Computed values

| formula | symmetry | method | result |
|---|---|---|---|
| CaPdZn4 | F-43m | r²SCAN | ω_p 1.63 eV; √⟨v_F²⟩ 5.40 ×10⁵ m/s; ρ_0 × λ 107 ×10⁻¹⁶ Ω m² |
| VCoRu2 | P4/mmm | r²SCAN | interband imaginary permittivity ε″ at 3 eV 27; interband imaginary permittivity ε″ at 5 eV 8.0 |